Simulation summary

Within DFT-LDA, rhombohedral SbFeO3 in R3c (opposite spins on successive (0001) layers) is found to have a magnetization M of 0.00 Bohr magnetons per atom.
Within DFT (PBEsol), orthorhombic Ta3CN2 in Amm2 (ε_[010] = +2.25%, uniaxial) is found to have a distance from nitrogen to the furthest atom in its first coordination sphere of 2.197 Å and an avg. transverse strain εT of -0.575 %.